## B7N3P3As in Imm2, 4 GPa
hybrid DFT (HSE06) results
volume: 9.0 Å³/atom

## CoAg3Cu4 intermetallic in P2/m
SevenNet-0 (machine-learned potential) results
volume: 14.2 Å³/atom

## YNiCu in Pmma, +2% biaxial strain in the (100) plane
DFT (r2SCAN) results
volume: 17.9 Å³/atom

## Pd5Au in P4/mmm
DFT-PBEsol results
volume: 14.9 Å³/atom

## lanthanum osmium zinc carbide (LaOs2Zn2C) in P4/mmm
PET-OMat-S (machine-learned potential) results
volume: 16.2 Å³/atom

## Pt2Al intermetallic in Pmma
PET-OMAD-S (machine-learned potential) results
volume: 14.4 Å³/atom

## CuH4WNTe4 in I-4
MACE-MPA-0+D3(BJ) (machine-learned potential) results
volume: 19.1 Å³/atom

## Be4Cd2Se3Te3 in P3m1, +2.4% biaxial strain parallel to (0001)
PET-OMAD-S (machine-learned potential) results
volume: 23.8 Å³/atom